Computed values

With DFT-PBEsol, we obtain for the (100) surface of In2GaNSb2 (space group I-4m2) (8.2 Å film) a work function Φ of 4.14 eV. Calculations on Nb substituting for Hf (site 1 of 3) in Hf3MoN4 (space group Pmn21) (8.33% Nb) with DFT-PBE yield a density of states within about 0.4 eV of the Fermi energy of 0.363 states/eV per atom. Calculations on BiI$_{2}$Mn$_{2}$SbSe$_{4}$ (space group Cm) with DFT-HSE06 yield a magnetic moment per atom of 1.00 μB/atom. With DFT-PBEsol, we obtain for a (10$\bar{1}$1) surface slab of Li$_{3}$Al$_{2}$ intermetallic (parent-cubic {411} orientation, thickness of about 11 Å, with replacement of the outermost lithium by zinc) a work function Φ of 3.73 eV.